A S_{Ge}-Bi_{Ge} pair in alpha-Ge (at the measured lattice, charge 0, spin 1/2, about Cs symmetry, nucleus: Ge with 3 Ge at 2.43 to 2.45 Å and 1 Bi at 2.72 Å, 6.18 Å from the atom with the most spin) was studied in r²SCAN on HSE06 geometries (remark: this charge is never the stable one; sensitive to the k-mesh; rough, as it's sensitive to the k-mesh; the isotropic part lacks core polarization), where its a_iso(⁷³Ge) equals -28.4 MHz and its ⁷³Ge anisotropic hf coupling A_aniso (A∥ = A_iso + 2A_aniso) equals -0.97 MHz.

A Nb_{Hf}-Al_{Hf} pair in monoclinic HfO2 in P21/c (charge 0, atom: Al with 6 O at 1.85 to 2.07 Å, part of the defect) was studied in PBEsol ΔSCF on r²SCAN geometries (remark: such values missed their lab check, which had only other elements), where its Al 2p XPS chemical shift vs. Al on the Hf site (q = -1) equals 0.13 eV.

Within optB88-vdW on rev-vdW-DF2 geometries, an ordered monolayer of the carboxylic acid C12H25NO2 (R-COOH → RCOO* + ½ H2, R = 11-aminoundecyl) on adsorbate-free TiN(100) (4.48 molecules per nm², 2 per cell) (remark: not checked against measurements) is found to have a per-molecule reaction energy ΔEr (from the uncoated surface and gaseous reactant, ΔEr < 0 favorable) of -3.82 eV.

gaseous Cu(MeCp)2 (name: bis(methylcyclopentadienyl)copper) was studied in ωB97M-V without VV10//ωB97X-D3(BJ), where its permanent electric dipole moment equals 0.69 D.

Within r²SCAN on r²SCAN+rVV10 geometries, a surface W atom (bonded to H, O and 10 W, and to S of the adsorbate; 1.1 Å below the adsorbate-free surface's top heavy atom) beside the adsorbed product of the step H2S → SH* + H* (H2S dissociates at a bond to H) on W(110)-(2×1) with 0.5 ML of O in threefold hollow sites (coverage 0.88 per nm²) (remark: the product may have lower forms) is found to have a Q_Bader of W (ground state) of 0.66 e and a Bader charge of W with the core hole (hole charge included) of 0.10 e.

Within r²SCAN+rVV10, an N atom (in C16H41HfN4, which has no bond to the surface; bonded to H, 2 C and Hf) of reacted Hf(NEt2)4 (turned into C16H41HfN4 (with H from the slab, with no bond to the surface)) on Ru(0001), with a full layer of H in fcc hollows (coverage 0.63 per nm²) (remark: other products may be lower) is found to have a bond length d(N-H) of 1.03 Å, a shortest N–C bond length of 1.49 Å, a longest N-C bond distance of 1.50 Å, a bond length d(N-Hf) of 2.31 Å and a z − z(top heavy atom of the adsorbate-free surface) of 3.8 Å.

the reaction Al(hfac)I* → Al(hfac)* + I* on Al/Cu-terminated θ-CuAl2(101) (hfac: hexafluoroacetylacetonate) was studied in r²SCAN+rVV10//rev-vdW-DF2 (remark: this method puts whole depositions too far uphill), where its ΔrE for separately adsorbed species equals -0.01 eV.

The Rh_{C} defect in 4H-SiC in P63mc (4H polytype, quasi-cubic (k) C site, charge -1, Rh relaxed off the site, no free-carrier scattering, 1e20 defects/cm³, averaged over directions) was studied in PBEsol (partly with r²SCAN force constants) + T-matrix and Boltzmann transport (remark: the same calculation in r2SCAN missed its lab check on dopants that give free carriers; the defect's scattering is probably a little low; from a small supercell, whose images affect the defect strongly), where its lattice thermal conductivity reduction at 300 K equals 69 % and its additional thermal resistivity at 300 K equals 5.2 m K/kW.